First-principles data

Cs2Hg3Pb2S8 [P-1] was studied in DFT-PBEsol, where its wavenumber of the lowest-lying optical phonon at the Brillouin zone centre (negative if imaginary) equals 24.31 cm⁻¹.

Within DFT-PBEsol, AgCuAl [P-6m2, #187] is found to have a wavenumber of the lowest-lying optical phonon at the Brillouin zone centre (negative if imaginary) of -55.64 cm⁻¹.

Within DFT-HSE06, Ag2MgZnAs2 [P-4m2, #115] is found to have a wavenumber of the lowest-lying optical phonon at the Brillouin zone centre (negative if imaginary) of 25.41 cm⁻¹.

Cd2Hg2ZnS5 [R3m, #160] (+1.5% equibiaxial strain in (0001)) was studied in DFT-HSE06, where its wavenumber of the lowest-lying optical phonon at the Brillouin zone centre (negative if imaginary) equals 24.33 cm⁻¹.

Ba4AsSe2Br [P2/m, #10] was studied in DFT-HSE06, where its wavenumber of the lowest-lying optical phonon at the Brillouin zone centre (negative if imaginary) equals 51.56 cm⁻¹.

hexagonal-diamond Ge was studied in optB88-vdW, where its wavenumber of the lowest-lying optical phonon at the Brillouin zone centre (negative if imaginary) equals 48.98 cm⁻¹.

Within DFT-HSE06, Zn2TiSnO6 [R3, #146] is found to have a wavenumber of the lowest-lying optical phonon at the Brillouin zone centre (negative if imaginary) of 100.2 cm⁻¹.

SrMg2Zn2 [I4/mmm, #139] was studied in DFT-PBEsol, where its wavenumber of the lowest-lying optical phonon at the Brillouin zone centre (negative if imaginary) equals 98.51 cm⁻¹, its phonon-induced electrical resistivity parallel to the basal plane at 300 K equals 10.66 μΩ-cm, its c-axis electron-phonon resistivity at 300 K equals 9.701 μΩ-cm, its electron-phonon coupling parameter equals 0.360 and its electron mean free path λ (300 K) equals 10.11 nm.

Within r2SCAN+D3(BJ)-ATM, Ba3Lu2S6 [I4/mmm] is found to have a wavenumber of the lowest-lying optical phonon at the Brillouin zone centre (negative if imaginary) of 34.25 cm⁻¹, a mean high-frequency relative permittivity of 4.885 and a long-wavelength refractive index n_∞ averaged over polarisation directions of 2.210.

fluorite-type AuIn2 was studied in AM05, where its wavenumber of the lowest-lying optical phonon at the Brillouin zone centre (negative if imaginary) equals 118.6 cm⁻¹.

SrTa2O6 [C2/m, #12] was studied in DFT-r2SCAN, where its wavenumber of the lowest-lying optical phonon at the Brillouin zone centre (negative if imaginary) equals 106.0 cm⁻¹, its lattice thermal conductivity at 300 K, averaged over x, y and z equals 7.237 W m⁻¹ K⁻¹ and its orientation-averaged phonon thermal conductivity at 300 K for isotopically pure material equals 7.247 W m⁻¹ K⁻¹.

Within rVV10, Pd5SnSe2 [I4/mmm, #139] (+1.5% equibiaxial strain in (001)) is found to have a wavenumber of the lowest-lying optical phonon at the Brillouin zone centre (negative if imaginary) of 61.44 cm⁻¹.